DFT results

Formula	Case	Functional	Remark	log10 k (k in s⁻¹) at 150 °C, starting from the adsorbed state	log10 k (k in s⁻¹) at 250 °C, starting from the adsorbed state	log10 k (k in s⁻¹) at 350 °C, starting from the adsorbed state
clean (010)-oriented β-Ga2O3 slab	ligand transfer O* + BF3 → O-BF2* + F*, which hands F to a top Ga atom (originally bonded to 3 O), 1.37 nm² surface cell	transition-state theory on HSE06-D3(BJ)//r2SCAN+rVV10	not checked against measurements; the surface is metastable, as it has a lower form	10.5	11.0	11.4